Simulation summary

Cl-substituted Σ5 (310)[001] STGB (Ni site) of CsCl-type NiAl, solute coverage 3.86 atoms/nm²
functional: LAK + Landauer transport
remark: the same calculation in r2SCAN missed its lab check on pure metals' clean boundaries; the solute changed the boundary's structure
increase in resistance-area product over the clean boundary: 0.541 fΩ m²
ASR (area-specific resistance): 1.14 fΩ m²
electron reflection coefficient R (mean): 53.1 %
conductance per area from the Landauer formula: 0.4677 ×10¹⁵ S/m²

Ni at the Σ3 (112) symmetric tilt boundary with a [1-10] tilt axis in fcc copper, substitutional solute on the Cu site, 1.6 atoms nm⁻²
functional: r2SCAN + Landauer transport
remark: this method missed its lab check on pure metals' clean boundaries; the solute hardly binds there; the solute's site lies off the boundary plane; may not be converged
increase in resistance-area product over the clean boundary: 0.016 fΩ m²
ASR (area-specific resistance): 0.121 fΩ m²
electron reflection coefficient R (mean): 12.0 %
conductance per area from the Landauer formula: 0.9910 ×10¹⁵ S/m²

O at the Σ9 symmetric tilt GB in bcc Mo with boundary plane (221) and tilt axis [1-10], interstitial solute, N/A = 3.36 nm⁻²
functional: r2SCAN + Landauer transport
remark: this method missed its lab check on pure metals' clean boundaries; may not be converged
increase in resistance-area product over the clean boundary: 0.208 fΩ m²
ASR (area-specific resistance): 1.10 fΩ m²
electron reflection coefficient R (mean): 56.9 %
conductance per area from the Landauer formula: 0.5163 ×10¹⁵ S/m²

N at the asymmetric 52.2° grain boundary (3 -4 0)/(2 -11 10) (Σ75) in fcc Ir, lowest arrangement found, 3.61 solute atoms per nm²
functional: PBEsol + Landauer transport
remark: the same calculation in r2SCAN missed its lab check on pure metals' clean boundaries; the solute changed the boundary's structure
increase in resistance-area product over the clean boundary: 0.129 fΩ m²
ASR (area-specific resistance): 0.702 fΩ m²
average reflection probability R for electrons incident from the (3 -4 0) grain: 59.2 %
average reflection probability R for electrons incident from the (2 -11 10) grain: 58.6 %
conductance per area from the Landauer formula: 0.8398 ×10¹⁵ S/m²

Zn guest atoms at the symmetric (11-22)[1-100] tilt boundary of hcp Ru, substitutional solute on the Ru site, 4.23 atoms nm⁻²
functional: LAK + Landauer transport
remark: the same calculation in r2SCAN missed its lab check on pure metals' clean boundaries; may not be converged
increase in resistance-area product over the clean boundary: 0.238 fΩ m²
ASR (area-specific resistance): 0.631 fΩ m²
electron reflection coefficient R (mean): 51.5 %
conductance per area from the Landauer formula: 0.8167 ×10¹⁵ S/m²

H at the Σ5 (210)[001] symmetric tilt grain boundary in fcc Rh, interstitial, 3.1 solute atoms per nm²
functional: LAK + Landauer transport
remark: the same calculation in r2SCAN missed its lab check on pure metals' clean boundaries; may not be converged
increase in resistance-area product over the clean boundary: 0.003 fΩ m²
ASR (area-specific resistance): 0.305 fΩ m²
electron reflection coefficient R (mean): 42.0 %
conductance per area from the Landauer formula: 1.376 ×10¹⁵ S/m²

H_i at the Σ5 (310)[001] STGB in RuAl (CsCl type), solute coverage 1.18 atoms/nm²
functional: LAK + Landauer transport
remark: the same calculation in r2SCAN missed its lab check on pure metals' clean boundaries
increase in resistance-area product over the clean boundary: -0.22 fΩ m²
ASR (area-specific resistance): 2.34 fΩ m²
electron reflection coefficient R (mean): 75.3 %
conductance per area from the Landauer formula: 0.3215 ×10¹⁵ S/m²

interstitial O in a bcc W Σ27 (1 -4 1)/(-11 -4 5) asymmetric GB with 35.4° misorientation, site ranked 2 of 88 by stability with a machine-learned interatomic potential (1 = most stable), 0.78 solute atoms/nm²
functional: PBEsol + Landauer transport
remark: the same calculation in r2SCAN missed its lab check on pure metals' clean boundaries; the solute changed the boundary's structure
increase in resistance-area product over the clean boundary: 0.089 fΩ m²
ASR (area-specific resistance): 1.45 fΩ m²
average reflection probability R for electrons incident from the (1 -4 1) grain: 58.1 %
average reflection probability R for electrons incident from the (-11 -4 5) grain: 57.3 %
conductance per area from the Landauer formula: 0.3970 ×10¹⁵ S/m²

phosphorus on the Si sublattice at the Σ11 (113)[1-10] symmetric tilt grain boundary in fluorite CoSi<sub>2</sub>, solute coverage 2.13 atoms/nm²
functional: r2SCAN + Landauer transport
remark: this method missed its lab check on pure metals' clean boundaries; may not be converged
increase in resistance-area product over the clean boundary: 0.38 fΩ m²
ASR (area-specific resistance): 2.37 fΩ m²
electron reflection coefficient R (mean): 65.5 %
conductance per area from the Landauer formula: 0.2767 ×10¹⁵ S/m²

Co substituting for Cu at the (211) twin boundary in θ-CuAl2, solute coverage 2.71 atoms/nm²
functional: LAK + Landauer transport
remark: the same calculation in r2SCAN missed its lab check on pure metals' clean boundaries; may include another fault beside the boundary; may not be converged
increase in resistance-area product over the clean boundary: 0.111 fΩ m²
ASR (area-specific resistance): 1.06 fΩ m²
electron reflection coefficient R (mean): 49.7 %
conductance per area from the Landauer formula: 0.4692 ×10¹⁵ S/m²